r2SCAN with a full core hole run on a-InGaZnO (In:Ga:Zn = 2:1:3), O atom (of a hydroxyl; neighbours In at 2.15 Å (which has 6 O), In at 2.17 Å (5 O), In at 2.40 Å (6 O); H at 0.994 Å; 0.99 Å from the defect) at interstitial H (charge +1; as a hydroxyl; nearest metals In at 2.6 Å, Ga at 2.6 Å, In at 2.7 Å, In at 3.1 Å and In at 3.2 Å), spectral broadening 1 eV, measured ZnO peak used as the energy calibration standard (remark: not checked against measurements; a learned potential made the glass; includes a lasting rearrangement of the glass) finished: O K-edge XANES peak height (absolute cross section, peak 1 of 2) = 0.70 Mb, oxygen K-edge photoabsorption cross section at peak 2 of 2 = 1.32 Mb
r2SCAN with a full core hole run on amorphous In-Ga-Zn oxide (In:Ga:Zn = 1:4:1), O atom (neighbours Ga at 1.83 Å (which has 4 O), Ga at 1.99 Å (5 O), Zn at 2.09 Å (4 O); 3.23 Å from the defect) at an O vacancy (charge 0; the missing O was bonded to 2 Ga and 1 Zn; nearest metals Zn at 1.3 Å, Ga at 1.5 Å, Ga at 2.9 Å, Ga at 3.2 Å and Ga at 3.3 Å), 1 eV broadening, energy scale calibrated to ZnO's measured peak (remark: not checked against measurements; a learned potential made the glass) finished: O K-edge XANES peak height (absolute cross section, peak 1 of 3) = 1.32 Mb, oxygen K-edge photoabsorption cross section at peak 2 of 3 = 0.56 Mb, photoabsorption cross-section σ at the 3rd of 3 O K-edge peaks = 0.55 Mb
r2SCAN with half a core hole run on a-InGaZnO (In:Ga:Zn = 3:2:1), O atom (neighbours Ga at 1.81 Å (which has 4 O), Zn at 2.00 Å (4 O), In at 2.08 Å (5 O); 2.46 Å from the defect) at an O vacancy (charge +2; the missing O was bonded to 1 In, 1 Ga and 1 Zn; nearest metals In at 2.2 Å, Ga at 2.5 Å, Zn at 2.7 Å, Zn at 2.7 Å and In at 3.5 Å), spectral broadening 1 eV, measured ZnO peak used as the energy calibration standard (remark: not checked against measurements; a learned potential made the glass) finished: O K-edge XANES peak height (absolute cross section, peak 1 of 3) = 0.91 Mb, oxygen K-edge photoabsorption cross section at peak 2 of 3 = 0.87 Mb, photoabsorption cross-section σ at the 3rd of 3 O K-edge peaks = 0.91 Mb
r2SCAN with a full core hole run on a-InGaZnO (In:Ga:Zn = 4:2:3), O atom (neighbours Zn at 1.87 Å (which has 4 O), In at 2.04 Å (5 O), In at 2.12 Å (5 O)), non-defective cell, melt-quench realization 6, spectrum broadened by 1 eV, photon energies calibrated using the experimental ZnO peak (remark: not checked against measurements; a learned potential made the glass) finished: O K-edge XANES peak height (absolute cross section, peak 1 of 4) = 0.76 Mb, oxygen K-edge photoabsorption cross section at peak 2 of 4 = 0.80 Mb, photoabsorption cross-section σ at the 3rd of 4 O K-edge peaks = 0.81 Mb, O K-edge absorption cross section at the 4th of 4 peaks = 0.49 Mb